{"compound": "antiperovskite Mn₃IrN", "space_group": "Pm3̄m, #221", "method": "r²SCAN", "G [GPa]": 106, "Young modulus [GPa]": 264}
{"compound": "ordered Sr₀.₇₅Ca₀.₂₅O", "space_group": "Pm3̄m, #221", "method": "r²SCAN", "G [GPa]": 64, "Young modulus [GPa]": 157}
{"compound": "Y₅ZrN₄", "space_group": "C2/m, #12", "method": "r²SCAN", "G [GPa]": 78, "Young modulus [GPa]": 192}
{"compound": "gamma-trititanium pentoxide", "method": "r²SCAN+U", "G [GPa]": 87, "Young modulus [GPa]": 227}
{"compound": "Th₂SeI₂", "space_group": "R3̄m, #166", "method": "r²SCAN+D4", "G [GPa]": 10, "Young modulus [GPa]": 27}
{"compound": "Sc₂V₃Si₄", "space_group": "P2₁/c, #14", "method": "r²SCAN", "G [GPa]": 110, "Young modulus [GPa]": 261}
{"compound": "RbLiCdSe2", "space_group": "I-4m2", "method": "r²SCAN", "G [GPa]": 13, "Young modulus [GPa]": 34}
{"compound": "Mg2GaSbN4", "space_group": "Pc", "method": "r²SCAN+rVV10", "G [GPa]": 74, "Young modulus [GPa]": 191}
{"compound": "Re₃Fe₁₃", "space_group": "Amm2, #38", "method": "r²SCAN", "G [GPa]": 97, "Young modulus [GPa]": 254}
{"compound": "Rb₂Sc₂In₂O₇", "space_group": "P3̄1m, #162", "method": "r²SCAN", "G [GPa]": 47, "Young modulus [GPa]": 122}
{"compound": "Cd2SnGeP4", "space_group": "I-4", "method": "r²SCAN", "G [GPa]": 35, "Young modulus [GPa]": 89}
{"compound": "Sr₃ThSe₇", "space_group": "Imm2, #44", "method": "r²SCAN+rVV10", "G [GPa]": 23, "Young modulus [GPa]": 60}